α-cristobalite SiO2(101) with 4.9 single silanols per nm², reaction O-Zr(NEtMe)3* + H2S → O-Zr(NEtMe)2(SH)* + HNEtMe (co-reactant's ligand exchange; following O-H* + Zr(NEtMe)4 → O-Zr(NEtMe)3* + HNEtMe; the grafted Zr is bonded to one O and one OH of the surface), 1.63 nm² cell by HSE06-D3(BJ)//r2SCAN+rVV10 with a ωB97M-V cluster correction (remark: r2SCAN+rVV10 missed its lab check on barriers) → ΔE‡ from an intermediate 0.71 eV, energy of the transition state with respect to the infinitely separated reactants -0.13 eV, reverse barrier from an intermediate 1.34 eV, overall energy barrier including desorption (largest rise from any state to a subsequent one) 1.23 eV
a-Si3N4 (NH2 areal density = 4.3 nm⁻², NH areal density = 4.3 nm⁻²), etch step (*N)2(*NH)Si(NH2) + HF(g) → (*N)2SiF(NH2)···*NH2 (HF adding across the Si-N back bond (to *NH), with a neighbouring group of the surface as the proton's relay), at the Si (initially N 1.71/1.71/1.81/1.85 Å), 1.16 nm² cell area by rev-vdW-DF2//r2SCAN+rVV10 (remark: r2SCAN+rVV10 missed its lab check on barriers; a higher saddle may lie on the way; its edge-sharing tetrahedra may be unusually reactive; one patch of a glass that a learned potential made; one site of one small amorphous model; the saddle covers only a later part of the step; the surface is metastable, as it has a lower form) → activation energy from the adsorbed state 1.47 eV
(110)-oriented germanium in which every top surface atom carries one H atom, etch step (*Ge)(*GeH)GeBr2 + HBr(g) → (*Ge)GeBr3 + *GeH2 (HBr breaking the Ge-Ge chain bond; once the site has reacted with 1 HBr), cell area 1.36 nm² by HSE06-D3(BJ)//r2SCAN+rVV10 (remark: r2SCAN+rVV10 missed its lab check on barriers; other bonds change too) → activation energy from the adsorbed state 1.44 eV, ETS (relative to separated reactants) 1.15 eV, Ea,rev 1.01 eV, overall activation energy (maximum energy increase from any state to any subsequent state) 1.44 eV
surface-fluorinated α-Al2O3(0001), 10.2 F nm⁻², ligand transfer F* + GaCl3 → Cl* + GaFCl2, which hands Cl to a top Al atom (originally bonded to 2 O and 2 F), 1.37 nm² supercell by HSE06-D3(BJ)//r2SCAN+rVV10 (remark: r2SCAN+rVV10 missed its lab check on barriers; a higher saddle may lie on the way; the starting site has a lower form) → activation energy from the adsorbed state 0.52 eV, ETS relative to the separated reactants -0.64 eV, reverse barrier from the adsorbed products 0.22 eV
OH/Si(111) at 1 ML coverage (one OH on every topmost Si), etch step (*Si)3Si(OH) + HCl(g) → (*Si)3SiCl + H2O(g) (HCl replacing OH), cell area 1.15 nm² by RPBE//r2SCAN+rVV10 (remark: r2SCAN+rVV10 missed its lab check on barriers; a higher saddle may lie on the way; the saddle covers only a later part of the step) → activation energy from the adsorbed state 0.84 eV